## Th8Al4H11 [P-42m]
r2SCAN meta-GGA results
nearest-neighbour H–H distance: 1.91 Å
nearest-neighbour Th–H distance: 2.26 Å
nearest-neighbour Al–H distance: 3.08 Å

## InVF4 [C2/c]
r2SCAN+U results
maximum local spin magnetic moment μ_spin within a sphere: 1.52 Bohr magnetons
average spin splitting within 1 eV below the valence band maximum: 0.079 eV
average spin splitting within 1 eV above the conduction band minimum: 0.020 eV
relative energy of the lowest-lying non-altermagnetic spin structure (lowest altermagnet taken as zero): 0.0 meV per magnetic atom

## Cu2CrCl6 [P-1]
r2SCAN+U+rVV10 results
ΔEf: -1.02 eV/atom

## LaAgSe2 [R-3m]
r2SCAN+rVV10 results
cell volume per atom: 25.6 Å³ per atom